Simulation summary

amorphous Al2O3 with 7.2 OH per nm², reaction O-H* + Hf(OiPr)4 → O-Hf(OiPr)3* + iPrOH (Hf(OiPr)4 = tetraisopropoxohafnium), 2.22 nm² cell by rev-vdW-DF2//r2SCAN+rVV10 (remark: not checked against measurements; one patch of a glass that a learned potential made; the slab has a lower form) => reaction energy (from the separated reactants to the adsorbed products) -2.41 eV, reaction energy (from the separated reactants to the separated products) -1.74 eV, desorption energy of the gaseous product 0.67 eV
the reaction AlH3F* → AlH2F* + H* on Al/Rh-terminated RhAl(110) by RPBE//rev-vdW-DF2 (remark: this method puts whole depositions too far uphill) => reaction energy (each species adsorbed separately) -0.40 eV
loss of one N(CH₃)₂ ligand from Al(N(CH₃)₂)2F* to form Al(N(CH₃)₂)F* and N(CH₃)₂* on aluminum-terminated Al₃Ta(110) by rev-vdW-DF2 (remark: this method puts whole depositions too far uphill) => reaction energy (each species adsorbed separately) 0.48 eV
*CHCHC → *CHC + *CH on the Al-terminated (100) facet of RuAl by RPBE//rev-vdW-DF2 (remark: not checked against measurements) => reaction energy (each species adsorbed separately) 1.00 eV
surface reaction cyclo[C(CH₂CH₃)CHCH(O)CHCH](ads) → EtCp(ads) + O(ads) on Ru(101̄1) by RPBE//rev-vdW-DF2 (remark: not checked against measurements) => reaction energy (each species adsorbed separately) -1.14 eV
the reaction CH2NH2* → CH2NH* + H* on Ni/Si-terminated NiSi(111) by r2SCAN+rVV10//rev-vdW-DF2 (remark: not checked against measurements) => reaction energy (each species adsorbed separately) -0.72 eV
pristine Co(0001), reaction AcOH → OAc* + H* (by O-H scission; AcOH = acetic acid), supercell area of 0.84 nm² by rev-vdW-DF2//r2SCAN+rVV10 (remark: not checked against measurements) => reaction energy (from the separated reactants to the adsorbed products, with the surface annealed) -1.40 eV
the reaction CCCH(O)O* → HCOO* + C2* on Mo(321) by rev-vdW-DF2 (remark: not checked against measurements) => reaction energy (each species adsorbed separately) -0.36 eV
clean C54-TiSi₂(001) surface, reaction Hf(NMe2)4 → Hf(NMe2)3* + NMe2* (Hf(NMe2)4 = tetrakis(dimethylamido)hafnium) at a full inhibitor layer of pyridine (bound by pyridine → C5H4N* + H*; 3.8 per nm²), less one molecule per cell,, supercell area of 1.57 nm² by rev-vdW-DF2//r2SCAN+rVV10 (remark: not checked against measurements; the inhibitors move aside, over an unknown barrier; the slab has a lower form) => reaction energy (from the separated reactants to the adsorbed products) 0.90 eV
borophosphosilicate glass with three B and two P to 14 Si (modelled as Si28B6P4O75), reaction B-O + H2 → B-H + H-O of one molecule with one B-O bond, at one 1.37 Å bond picked for a low transition state, with the attacked B bonded to 3 O, and the leaving O to 1 B and 1 Si at an angle of 129° to the bond by rev-vdW-DF2 on r2SCAN+rVV10 geometries (remark: the same calculation in r2SCAN+rVV10 missed its lab check on reaction energies; the glass is a bond-switching model) => reaction energy (from the free gas and the empty glass, negative if favourable) 0.55 eV
formation of iPr-amd* and BH₂* from BH₂N(C(CH₃)(NCH(CH₃)₂))(CH(CH₃)₂)* on the (111) surface of copper, iPr-amd: N,N'-diisopropylacetamidinate by r2SCAN+rVV10//rev-vdW-DF2 (remark: not checked against measurements) => reaction energy (each species adsorbed separately) 1.01 eV
the reaction CH3NCH2* → CH3NCH* + H* on Al/Co-terminated CoAl(110) by rev-vdW-DF2 (remark: not checked against measurements) => reaction energy (each species adsorbed separately) -0.55 eV
SiOCH model surface of methylated a-SiO₂ (2.8 Si-CH₃/nm², 1.4 OH/nm²), reaction BuSH → SBu* + H* (by S-H scission, opening one of the surface's Si-O bonds; BuSH = butanethiol), supercell area of 1.45 nm² by HSE06-D3(BJ)//r2SCAN+rVV10 (remark: not checked against measurements; one patch of a glass that a learned potential made; the slab may have a lower form) => reaction energy (from the separated reactants to the adsorbed products) -0.54 eV
amorphous HfO2 with 6.7 OH per nm², reaction [C2H5S]* + Hf(NMe2)4 → NMe2* + [C2H5S]Hf(NMe2)3 (Hf(NMe2)4 = tetrakis(dimethylamido)hafnium) at a full inhibitor layer of ethanethiol (bound by EtSH + OH* → C2H5S* + H2O; 3.3 per nm²), 1.19 nm² cell by rev-vdW-DF2//r2SCAN+rVV10 (remark: not checked against measurements; in the adsorbed product the ligand only bridges to the surface; one patch of a glass that a learned potential made) => reaction energy (from the separated reactants to the adsorbed products) -0.43 eV
*CH₃C → *CH₂C + *H on t-WSi₂(112) (tetragonal phase, Si-terminated) by RPBE//rev-vdW-DF2 (remark: not checked against measurements; the surface itself rearranges) => reaction energy (each species adsorbed separately) 0.26 eV
reaction CoCp2* + H* → Co(Cp)* + CpH* on Co/Si-terminated CoSi(100) by RPBE//rev-vdW-DF2 (remark: this method puts whole depositions too far uphill) => reaction energy (each species adsorbed separately) -1.29 eV
the reaction AlCpCl2* → AlCpCl* + Cl* on Al/Ni-terminated NiAl(110) by r2SCAN+rVV10//rev-vdW-DF2 (remark: this method puts whole depositions too far uphill) => reaction energy (each species adsorbed separately) 0.12 eV
SiI₃* → SiI₂* + I* on the Si-terminated NbSi₂(101̄2) surface by rev-vdW-DF2 (remark: not checked against measurements; the surface itself rearranges) => reaction energy (each species adsorbed separately) -0.62 eV
Al(C₂H₅)₂Cl* → Al(C₂H₅)₂* + Cl* on Al/Sc-terminated Al₃Sc(111) by rev-vdW-DF2 (remark: this method puts whole depositions too far uphill) => reaction energy (each species adsorbed separately) -0.07 eV
surface reaction MoNCl(ads) → MoN(ads) + Cl(ads) on the Mo/N-terminated (001) plane of β-Mo₂N by r2SCAN+rVV10//rev-vdW-DF2 (remark: this method puts whole depositions too far uphill) => reaction energy (each species adsorbed separately) 0.71 eV
amorphous SiCN:H dielectric whose H atomic fraction is 39% (represented by Si₃₆N₂₂C₂₈H₅₄), reaction Si-N + H2S → Si-SH + H-N of one molecule with one Si-N bond, one reaction site selected for a low transition state, bond length 1.71 Å, 4 N on the attacked Si, 1 H and 2 Si on the leaving N, angles to that bond at N of 112° and 127° by PBE0-D3(BJ) on r2SCAN+rVV10 geometries (remark: the same calculation in r2SCAN+rVV10 missed its lab check on reaction energies; the glass is a bond-switching model; the attacked bond doesn't fully break; the product is barely a minimum) => reaction energy (from the free gas and the empty glass, negative if favourable) 0.03 eV
the reaction Al(CH3CH(CH3)O)Cl2* → Al(CH3CH(CH3)O)Cl* + Cl* on Al-terminated Al3Ti(110) by rev-vdW-DF2 (remark: this method puts whole depositions too far uphill) => reaction energy (each species adsorbed separately) 0.30 eV
the reaction CCHCHCCCH2CH2CO* → CH2CH2CCCHCHC* + CO* on Ir(211) by optB88-vdW//rev-vdW-DF2 (remark: not checked against measurements) => reaction energy (each species adsorbed separately) -0.53 eV
otherwise H-covered Ge(001)-2×1, reaction SiH3* → SiH* + H2(g) (elimination from an adsorbed fragment; the group's H leaves with one of its own H atoms) at the two atoms of one dimer (Ge-SiH3 and Ge-H), 2.56 nm² cell by rev-vdW-DF2//r2SCAN+rVV10 (remark: not checked against measurements) => reaction energy (to the separated products) 1.75 eV, reaction energy (to the adsorbed products, before desorption) 1.71 eV, desorption energy of the gaseous product 0.04 eV
acetylacetonate release SiClOC(CH₃)(CHC(CH₃)(O))* → acac* + SiCl* on mixed Co/Si-terminated CoSi₂(110), acac: acetylacetonate by optB88-vdW//rev-vdW-DF2 (remark: not checked against measurements) => reaction energy (each species adsorbed separately) -0.06 eV
reaction Pt(MeCp)* + H* → Pt* + MeCpH* on Pt(111), MeCpH: 1-methylcyclopentadiene by r2SCAN+rVV10//rev-vdW-DF2 (remark: this method puts whole depositions too far uphill) => reaction energy (each species adsorbed separately) 0.22 eV
clean GaAs(111)B-(2×2) surface, reaction Ga(CH3)3(g) → Ga(CH3)2* + CH3* (dissociative adsorption) at two atoms of one trimer (bare As and bare As), surface supercell of 1.66 nm² by rev-vdW-DF2//r2SCAN+rVV10 (remark: not checked against measurements; other bonds change too) => reaction energy (from the separated reactants to the product) 0.18 eV
clean InAs (110), reaction Bi (adatom) + As (top layer) → Bi (top layer) + As (adatom) (an adatom's exchange into the top layer), surface supercell of 1.57 nm² by rev-vdW-DF2//r2SCAN+rVV10 (remark: not checked against measurements) => reaction energy 0.56 eV, reaction energy (to the product, at the best site found) 0.52 eV
amorphous SiCN:H dielectric whose H atomic fraction is 21% (represented by Si₄₆N₃₂C₂₆H₂₈), reaction Si-N + HF → Si-F + H-N of one molecule with one Si-N bond, one site chosen for a low TS energy: bond length 1.77 Å, Si under attack bound to 1 H and 3 N, departing N bound to 3 Si at 113° and 116° from the bond by r2SCAN on r2SCAN+rVV10 geometries (remark: the same calculation in r2SCAN+rVV10 missed its lab check on reaction energies; the glass is a bond-switching model; this glass's gap and easiest reactions may be those of defects) => reaction energy (from the free gas and the empty glass, negative if favourable) -1.24 eV
loss of one F atom from adsorbed AlHF₂ to the W(110) surface, leaving AlHF* and F* by RPBE//rev-vdW-DF2 (remark: this method puts whole depositions too far uphill) => reaction energy (each species adsorbed separately) 0.36 eV
amorphous Si₃N₄ with 4.3 NH₂ and 4.3 NH per 100 Å² of surface, reaction Mo(PhEt)2 → Mo(PhEt)* + PhEt (Mo(PhEt)2 = bis(ethylbenzene)molybdenum) at a full inhibitor layer of acetylacetone (enol) (bound by Hacac + NH2* → C5H7O2* + NH3; 3.4 per nm²), less one molecule per cell,, supercell area of 1.16 nm² by optB88-vdW//r2SCAN+rVV10 (remark: not checked against measurements; its edge-sharing tetrahedra may be unusually reactive; one patch of a glass that a learned potential made; the slab has a lower form) => reaction energy (from the separated reactants to the separated products) 2.02 eV
fluorinated wurtzite ZnO(0001), with 5.6 bridging F per nm², etch step *ZnF2 + *O + HF(g) + H2O(g) → *ZnF2-F + *O-H + H2O(g) (HF splitting its H-F bond over ZnF2 and O, with H2O as the proton's relay), 1.08 nm² cell by RPBE//r2SCAN+rVV10 (remark: not checked against measurements; other bonds change too; the polar slab has an unscreened field; the product isn't quite the equation's) => reaction energy (from the separated reactants to the separated products) -0.19 eV, reaction energy (from the separated reactants to the adsorbed products, before desorption) -0.76 eV, desorption energy of the gaseous product 0.56 eV